First-principles data

| formula | symmetry | system | method | remark | result | measured |
|---|---|---|---|---|---|---|
| Nb | Fm-3m | - | PBEsol | - | ρ_calc 8.538 g/cm^3; average nearest-neighbour interatomic distance 2.945 angstrom; a-axis length 4.165 angstrom; mean distance d_avg of the 12 nearest atoms from the Nb site 2.945 angstrom | Nb (bcc (A2), Im-3m): density = 8.578 g/cm³ (293 K) |
| Na2K2PoS | P4/nmm | - | r2SCAN | - | formation energy per atom -1.16 eV/atom | - |
| SnSr2GeO6 | C2/m | - | MACE-MPA-0 (machine-learned potential) | - | bulk modulus K 156 GPa | - |
| CuPtCo2 | P4mm | - | LDA | - | formation energy per atom 0.03 eV/atom | - |
| GaZn2La4 | R-3m | - | HSE06 | without LO-TO splitting | highest-frequency Γ mode without LO–TO splitting 127 cm^-1 | - |
| PdCoSi | P4/nmm | - | TPSS | - | calculated VBM–CBM gap 0.00 eV | - |
| TlMoOCl4 | C2 | uniaxially strained by +2% along [001] | rev-vdW-DF2 | - | magnetic moment 0.14 μ_B/atom | - |
| CrV6Ge | Pm-3 | uniaxially strained by -2.4% along [001] | PBEsol | - | density of electronic states g(E) within roughly 0.2 eV on either side of the Fermi level 0.842 states/eV per atom; strain energy 6.956 meV per atom; σ (uniaxial, tension positive) -6.968 GPa | - |
| K4Li2AlGaP4 | I222 | - | PET-MAD-S 1.6 (machine-learned potential) | - | average volume per atom 23.0 Å^3/atom | - |
| Ir2FeHf | P4/mmm | - | PBEsol | - | ρ_calc 17.70 g/cm^3; average nearest-neighbour interatomic distance 2.722 angstrom; a-axis length 3.920 angstrom; unit-cell parameter c 3.778 angstrom; mean distance d_avg of the 12 nearest atoms from the Hf site 2.739 angstrom | - |
| SnInO3 | P-31m | under biaxial strain of -2.4% in the (0001) plane | PBEsol | - | energy at which optical absorption first reaches 10 per micrometre 2.734 eV; reflectivity at 589 nm 16.74 %; RI at 589 nm 2.353; 589 nm extinction coefficient 0.250; RI at 193 nm 1.759; 193 nm extinction coefficient 0.783 | - |
| Cd6S5Se | P31m | - | r2SCAN | - | CBM effective mass 0.15 m0 | - |
| NbMn2CoO6 | P1 | - | r2SCAN+rVV10 | - | directional harmonic mean hole mass ⟨1/mh*⟩⁻¹ 2.924 m0; largest atomic spin magnetic moment 4.177 μB | - |
| In2Ga4AlSb7 | R3m | - | r2SCAN | - | average volume per atom 30.8 Å^3/atom | - |
| Zn6Mg2Sr | Immm | - | r2SCAN | - | formation energy per atom -0.10 eV/atom | - |
| anti-ThCr2Si2-type BiDy2O2 | - | under an applied pressure of 10 GPa | PBEsol+SOC | - | magnetic moment 1.93 μ_B/atom | - |
| Fe8V | I4/mmm | under biaxial strain of -0.75% in the (001) plane | PBEsol | doubtful | magnetic moment 1.74 μ_B/atom | - |
| Mn3N2 | I4/mmm | +3% [001] uniaxial strain, lateral dimensions fixed | PBEsol | not the ground state | average nearest-neighbour interatomic distance 1.940 angstrom; shortest bond length from Mn to its first coordination sphere 1.900 angstrom; maximum first-shell bond length around manganese 2.006 angstrom | - |
| SnHf2SSe5 | P3m1 | - | r2SCAN+D3(BJ) | - | formation energy per atom -1.24 eV/atom | - |
| CdHg3Te4 | R3m | - | r2SCAN | - | elastic constant C44 11.90 GPa; Voigt-Reuss-Hill Poisson ratio ν_VRH 0.347; polycrystalline longitudinal elastic wave velocity vl 2.857 km s⁻¹; shear sound speed (polycrystalline) 1.385 km s⁻¹; θD from elastic constants 140.9 K | - |
| Cr2TaNbC4 | R-3m | R-3m order with 40% unlike pairs | GAM | - | density of electronic states g(E) within roughly 0.4 eV on either side of the Fermi level 0.419 states/eV per atom; spin polarization around the Fermi energy 32.82 %; largest atomic spin magnetic moment 2.345 μB | - |
| CoCdSe2 | P-4m2 | - | r2SCAN+SOC | not the ground state; doubtful: the gap is so narrow that the bands may be inverted | CBM effective mass 1.07 m0 | - |
| CrLiTe2 | P-3m1 | - | WC | - | G_Hill 26.96 GPa; Young's modulus (Voigt–Reuss–Hill average) 67.12 GPa; elastic constant C11 95.08 GPa; elastic constant C12 31.01 GPa; elastic constant C13 28.46 GPa; elastic constant C33 49.37 GPa | - |
| MgMoN2 | P3m1 | P3m1 order with 25% unlike pairs | PBEsol | - | density of electronic states g(E) within roughly 0.4 eV on either side of the Fermi level 0.295 states/eV per atom; energy difference ΔE with respect to the P63/mmc ordered configuration 389.0 meV per atom | - |
| CrSiS3 | R-3 | - | rev-vdW-DF2 | not the ground state | largest atomic spin magnetic moment 2.866 μB | - |
| La2Te3 | Fddd | - | HSEsol | - | calculated VBM–CBM gap 1.54 eV | La2Te3 (I-43d): band gap = 1.4 eV |
| NiCoFe2Mn | Fmm2 | - | PBEsol | - | lowest zone-center optical phonon frequency (negative if imaginary) -81.20 cm^-1 | - |
| Sc2AsSb | R-3m | under biaxial strain of +0.75% in the (10-10) plane | r2SCAN | - | unit-cell parameter c 20.05 angstrom; ρ_calc 5.138 g/cm^3; average nearest-neighbour interatomic distance 2.804 angstrom; shortest bond length from Sb to its first coordination sphere 2.928 angstrom; maximum first-shell bond length around antimony 2.937 angstrom; lattice strain Δd/d0 of the (10-10) planes -0.560 % | - |
| Pt5NiZn4 | P4/mmm | - | r2SCAN | - | average volume per atom 14.0 Å^3/atom | - |
| FeRuPt4Ni4 | P4mm | - | PET-OMat-S (machine-learned potential) | without LO-TO splitting | highest-frequency Γ mode without LO–TO splitting 260 cm^-1 | - |
| AlFe2Cr | F-43m | - | SCAN | - | magnetic moment 1.77 μ_B/atom | AlFe2Cr (L2_1, Fm-3m): saturation moment per atom = 0.417 μB |
| Mn2Ge4SeTe5 | C2/m | - | SevenNet-0 (machine-learned potential) | not the ground state | lowest zone-center optical phonon frequency (negative if imaginary) -58.15 cm^-1 | - |